We ran LDA on ordered Al0.5Ga1.5Te5 (No. 8) (remark: doubtful: it includes the strain energy of another functional's geometry) and found that its mixing energy relative to Ga2Te5 and Al2Te5 in the Cmc21 structure is 1.016 meV per atom.